Simulation summary

Sb$_6$S$_2$Te$_7$(110) surface (space group C2/m, No. 12), 8.2 Å thick film; DFT-r2SCAN; surface energy 0.18 J m⁻²
Ir3Pt (space group P4/mmm), (110) surface, 3.8 Å film; DFT-HSE06 (remark: doubtful: it includes the strain energy of another functional's geometry); surface energy 2.94 J m⁻²
InBSb$_2$(11$\bar{2}$0) surface (space group P3m1, No. 156), 4.0 Å thick film; BEEF-vdW; surface energy 0.16 J m⁻²
Cu$_4$PdPt$_4$(110) surface (space group I4/mmm, No. 139), 11.3 Å thick film; PET-OMAD-S (machine-learned potential); surface energy 2.05 J m⁻²
LaCu2GaGe (space group P4/nmm), (100) surface, 6.3 Å film; PET-MAD-S 1.6 (machine-learned potential); surface energy 1.31 J m⁻²
MgB$_4$(001) surface (space group Pnma, No. 62), 11.1 Å thick film; optB86b-vdW (remark: doubtful: it includes the strain energy of another functional's geometry); surface energy 2.52 J m⁻²
half-Heusler VRuSb (space group F-43m), (110) surface, 12.7 Å film; r2SCAN+rVV10; surface energy 2.07 J m⁻²
InAgSe$_2$(11$\bar{2}$0) surface (space group R3m, No. 160), 8.6 Å thick film; r2SCAN+D3(BJ); surface energy 0.33 J m⁻²